Calculations on Al₅C₃N [P6₃/mmc, #194] (+1% axial strain in the [0001] direction) with PBE+D3 yield a mean electron mass of 0.35 electron masses. With r²SCAN, we obtain for a freestanding sheet of PbI₂ (remark: without LO-TO splitting) a top optical phonon of 121 cm⁻¹. With MACE-MPA-0 (machine-learned potential), we obtain for PdPt₃ [R3̄m, #166] a volume of 15.6 Å³ per atom. With PBE, we obtain for HfZr₂N₃ [Cmcm, #63] a calculated band gap of 0.00 eV. Calculations on PbSi3C4 [P-43m] with PET-OMAD-S (machine-learned potential) yield a volume of 12.0 Å³ per atom. With PBE, we obtain for VHfCN [P4/mmm] (+2% biaxial strain in the (001) plane, other dimensions held) a mean distance to the nearest neighbour of 2.159 Å, a shortest distance from C to its first shell of neighbours of 2.159 Å and a longest distance from C to its first shell of neighbours of 2.277 Å. Calculations on ordered Sc₀.₅Ga₀.₅N [P4/mmm, #123] (-2.4% strain along [100], no Poisson relaxation) with r²SCAN yield a mean distance to the nearest neighbour of 2.167 Å, a shortest distance from Ga to its first shell of neighbours of 2.167 Å and a longest distance from Ga to its first shell of neighbours of 2.203 Å. With rev-vdW-DF2, we obtain for Hf₂TiS₆ [P3̄m1, #164] an energy of formation of -1.63 eV per atom.